Computed values

GaAs in F-43m, Mg on Ga's site at the coherent twin boundary on (111), a rotation twin, charge -1, relative to its site in the bulk on the polar fault's lower-energy side by PBEsol on rescaled r2SCAN geometries (VASP) (remark: not checked against measurements; uncertain by about 0.005 eV from the potential step across the fault) => site energy at 1.2 Å from the fault center toward the anion face (hexagonal stacking) -0.022 eV, site energy at 2.0 Å from the fault center toward the cation face (cubic stacking) -0.013 eV
InP in F-43m, As on In's site at the intrinsic stacking fault on (111), charge 0, relative to its site in the bulk by HSE06 on r2SCAN geometries (VASP) (remark: not checked against measurements) => relative energy of the site with local hexagonal stacking 0.4 Å from the fault midplane on the cation-face side -0.066 eV, site energy at 3.0 Å from the fault center toward the anion face (hexagonal stacking) -0.015 eV
InSb in F-43m, Ge on In's site at the intrinsic stacking fault on (111), charge +1, relative to its site in the bulk on the polar fault's lower-energy side by PBEsol on rescaled r2SCAN geometries (VASP) (remark: not checked against measurements; uncertain by about 0.005 eV from the potential step across the fault) => relative energy of the site with local hexagonal stacking 0.5 Å from the fault midplane on the cation-face side 0.011 eV, site energy at 3.3 Å from the fault center toward the anion face (hexagonal stacking) 0.021 eV, site energy at 4.3 Å from the fault center toward the cation face (cubic stacking) 0.008 eV
germanium (Ge) in P6<sub>3</sub>/mmc, Se substituting for Ge at the I3-type (T2) stacking fault on the (0001) plane, charge 0, relative to its site in the bulk by PBEsol on rescaled r2SCAN geometries (VASP) (remark: not checked against measurements) => E<sub>seg</sub> (hexagonal stacking, 1.2 Å from the fault midplane) 0.094 eV, site energy at 2.1 Å from the fault center (cubic stacking) 0.047 eV
Au in Fm-3m, As on Au's site at the coherent twin boundary on (111), relative to its site in the bulk by RPBE on rescaled r2SCAN geometries (VASP) (remark: not checked against measurements) => E<sub>seg</sub> (hexagonal stacking, 0.0 Å from the fault midplane) -0.025 eV, site energy at 2.4 Å from the fault center (cubic stacking) -0.021 eV
Cu in Fm-3m, solute Ru on the (100) surface, unreconstructed, with the step along [011], on the vicinal (9 -1 1) surface with terraces 11.4 Å wide, one Ru per 7.6 Å of step, relative to Ru in place of a top-layer Cu atom in the terrace's middle by PBEsol (remark: not checked against measurements) => site energy E<sub>site</sub> of an impurity substituting for a host Cu atom in the step-edge row 0.14 eV, site energy for substitution of a top-layer Cu atom at the foot of the step -0.48 eV, relative energy of the step-bound adatom configuration (additional Cu atom taken at the bulk energy per atom) 0.82 eV, energy of the terrace adatom site, with the extra Cu atom at its bulk chemical potential 1.48 eV
Al in Fm-3m, Mg on Al's site at the intrinsic stacking fault on (111), relative to its site in the bulk by RPBE on rescaled r2SCAN geometries (VASP) (remark: not checked against measurements) => E<sub>seg</sub> (hexagonal stacking, 1.2 Å from the fault midplane) -0.021 eV, site energy at 3.5 Å from the fault center (cubic stacking) -0.015 eV
ruthenium metal (Ru) in Fm-3m, Nb_Ru at the (111) intrinsic stacking fault, relative to its site in the bulk by RPBE on rescaled r2SCAN geometries (VASP) (remark: not checked against measurements) => E<sub>seg</sub> (hexagonal stacking, 1.1 Å from the fault midplane) 0.159 eV, site energy at 3.2 Å from the fault center (cubic stacking) 0.032 eV, site energy at 5.4 Å from the fault center (cubic stacking) -0.043 eV
indium(III) arsenide (InAs) in F-43m, O_As at the (111) intrinsic stacking fault, charge +1, relative to its site in the bulk on the polar fault's lower-energy side by PBEsol on rescaled r2SCAN geometries (VASP) (remark: not checked against measurements; uncertain by about 0.005 eV from the potential step across the fault) => site energy at 0.4 Å from the fault center toward the anion face (hexagonal stacking) -0.005 eV, relative energy of the site with local hexagonal stacking 3.1 Å from the fault midplane on the cation-face side -0.018 eV
silicon carbide (SiC) in P6<sub>3</sub>mc, antimony substituting for silicon at a double Shockley-type stacking fault on (0001), (6,2) in Zhdanov notation,, 4H polytype, Zhdanov numbers counted towards the Si face, charge +1, relative to its hexagonal site in the bulk on the polar fault's lower-energy side by r2SCAN (VASP) (remark: not checked against measurements; uncertain by about 0.01 eV from the potential step across the fault) => site energy at 0.9 Å from the fault center toward the anion face (cubic stacking) 0.121 eV, site energy at 1.6 Å from the fault center toward the cation face (cubic stacking) 0.186 eV, site energy at 3.5 Å from the fault center toward the anion face (cubic stacking) 0.053 eV, site energy at 4.1 Å from the fault center toward the cation face (cubic stacking) 0.256 eV, site energy at 14.2 Å from the fault center toward the cation face (cubic stacking) 0.284 eV
silicon (Si) in Fd-3m, substitutional Sb on the Si site at the (111) extrinsic stacking fault, charge +1, relative to its site in the bulk by PBEsol on rescaled r2SCAN geometries (VASP) (remark: not checked against measurements) => site energy at 1.2 Å from the fault center (cubic stacking) 0.001 eV, E<sub>seg</sub> (hexagonal stacking, 2.0 Å from the fault midplane) -0.048 eV
gallium(III) phosphide (GaP) in F-43m, Zn substituting for Ga at the (111) coherent twin boundary, a rotation twin, charge -1, relative to its site in the bulk on the polar fault's lower-energy side by PBEsol on rescaled r2SCAN geometries (VASP) (remark: not checked against measurements; uncertain by about 0.005 eV from the potential step across the fault) => site energy at 1.2 Å from the fault center toward the anion face (hexagonal stacking) 0.008 eV, site energy at 2.0 Å from the fault center toward the cation face (cubic stacking) 0.013 eV, site energy at 5.1 Å from the fault center toward the cation face (cubic stacking) 0.001 eV
aluminum antimonide (AlSb) in F-43m, Mg_Al at the (111) intrinsic stacking fault, charge -1, relative to its site in the bulk on the polar fault's lower-energy side by HSE06 on r2SCAN geometries (VASP) (remark: not checked against measurements; uncertain by about 0.005 eV from the potential step across the fault) => relative energy of the site with local hexagonal stacking 0.5 Å from the fault midplane on the cation-face side -0.025 eV, site energy at 3.1 Å from the fault center toward the anion face (hexagonal stacking) -0.019 eV
gallium antimonide (GaSb) in F-43m, substitutional In on the Ga sublattice at an anti-phase boundary on (110), charge 0, relative to its site in the bulk by HSE06 on r2SCAN geometries (VASP) (remark: not checked against measurements) => site energy ΔE with a coordination shell of 1 Ga and 3 Sb, 1.0 Å from the central plane of the planar defect 0.069 eV, segregation energy at a site with 4 antimony neighbours, 3.3 Å from the fault centre -0.004 eV
elemental silver (Ag) in Fm-3m, interstitial carbon at an intrinsic stacking fault on the (111) plane, relative to its lowest site in the bulk by RPBE on rescaled r2SCAN geometries (VASP) (remark: not checked against measurements) => segregation energy at a site with 6 silver neighbours, 0.0 Å from the fault centre -0.139 eV
C in Fd-3m, Al on C's site at the intrinsic stacking fault on (111), charge -1, relative to its site in the bulk by HSE06 on r2SCAN geometries (VASP) (remark: not checked against measurements) => E<sub>seg</sub> (hexagonal stacking, 0.3 Å from the fault midplane) -0.594 eV, E<sub>seg</sub> (hexagonal stacking, 1.8 Å from the fault midplane) -0.196 eV